Formula	Space group	Case	Theory	Remark	Result
holmium iridium silicide (HoIrSi3)	No. 107	-	r2SCAN	4f moments left out	net magnetization 0.00 Bohr magnetons per atom
manganese tin oxide (MnSn2O6)	No. 136	-	HSE06	-	max. atomic moment 2.65 μ_B; μ_0M_s 0.35 T; ferromagnetic stabilization energy relative to the lowest competing magnetic order 3 meV per magnetic atom
calcium gallium phosphide (CaGaP)	No. 62	(210) slab	r2SCAN	-	electron work function 3.54 eV
CrRh3 intermetallic	No. 221	-	r2SCAN	-	shear modulus 143 GPa; Young's modulus 359 GPa
P2-NaCoO2	P63/mmc	-	r²SCAN+U	-	shear modulus 97 GPa; Young's modulus 243 GPa
BaAu2SiSe4	I222	-	HSE06	-	calculated band-gap energy 1.55 eV
Sr2PtCu	R3m	-	optB86b-vdW	-	formation enthalpy -0.48 eV atom⁻¹
SnZnCu2Te2Se2	No. 5	-	r2SCAN	-	volumetric mass density 5.83 g/cm3; signed distance to the hull of all other phases (positive above) 35 meV per atom; cohesive energy (E_coh) 3.13 eV atom⁻¹
CuPdO2	Pmna	(101) surface	r2SCAN	-	surface energy γ 1.42 J/m2
indium fluoride	No. 167	-	HSE06	-	lattice thermal conductivity along the most conductive direction at 300 K from the Boltzmann transport equation with HSE06 3.49 W/m·K
strontium zinc bromide (SrZnBr4)	No. 88	(101) slab	r2SCAN	-	surface energy γ 0.19 J/m2
α-AgGaO2	R-3m	bands: hse06, direction: fastest, kelvin: 300, field: 300, length: 50, mass: 0.29	ensemble Monte Carlo (on r²SCAN's valleys corrected by HSE06, with an input set by hand)	with an input chosen by hand	electron drift velocity at 300 kV/cm 2.18 10⁷ cm/s; average energy per electron in an electric field of 300 kV/cm 0.683 eV; mean electron velocity over the first 50 nm of travel (E = 300 kV/cm) 2.25 10⁷ cm/s; electron mobility parallel to the electric field (Monte Carlo) 300 cm²/(V s)